First-principles data

Zn2SbI (P-6m2), at 0.5 GPa by rVV10 => density of states at the Fermi level 0.362 states/eV per atom, mean carrier speed at the Fermi energy 6.283 10⁵ m/s
GaPO$_{4}$ (I-4) by MACE-MPA-0 (machine-learned potential) => energy relative to the C2221 phase -4.99 meV/atom
W$_{2}$MoSi$_{6}$ (C2/m) by revPBE (remark: doubtful) => density of states within about 0.2 eV of the Fermi energy 0.084 states/eV per atom
LiScO$_{2}$ (P6$_{3}$/mmc) by DFT (LDA) (remark: without LO-TO splitting) => highest-frequency Γ mode without LO–TO splitting 955 cm^-1